AuZr (100) (P4/nmm, no. 129), slab thickness = 12.3 Å; SevenNet-0 (machine-learned potential); E_surf 1.57 J/m²
WTi (110) (Cmme, no. 67), slab thickness = 6.4 Å; r2SCAN meta-GGA; E_surf 2.93 J/m²
RhGe4 (P3121), (10-10) surface, 8.9 Å film; r²SCAN+rVV10; E_surf 1.29 J/m²
MoTiSi4 (001) (C2/m, no. 12), slab thickness = 7.1 Å; HSE06 hybrid DFT (remark: doubtful: it includes the strain energy of another functional's geometry); E_surf 1.40 J/m²